| Formula | Space group | System | Theory | Remark | Effective mass of electrons [m₀] |
|---|---|---|---|---|---|
| Fr<sub>2</sub>Pd<sub>3</sub>Te<sub>4</sub> | Fmmm | - | hybrid DFT (HSE06) | - | 0.55 |
| Ca<sub>2</sub>Ag<sub>3</sub>AuGe<sub>2</sub>S<sub>8</sub> | P2 | - | DFT (r2SCAN) | - | 0.62 |
| AgGaP<sub>2</sub>S<sub>6</sub> | C2 | 2D form, 2 monolayers | TASK | - | 0.70 |
| Al2BP2As | P3m1 | - | DFT-PBEsol | - | 0.34 |
| ZnAlPS | R3m | - | DFT (r2SCAN) | doubtful | 0.37 |
| NiO<sub>2</sub> | P6<sub>3</sub>mc | 2D form, 2 monolayers | r2SCAN+D3(BJ) | - | 0.88 |
| Bi<sub>3</sub>Sb<sub>5</sub>O<sub>14</sub> | P1 | - | GAM | - | 1.24 |
| BaSr<sub>2</sub>Zr<sub>2</sub>PbO<sub>9</sub> | P3m1 | - | DFT-PBEsol | - | 0.71 |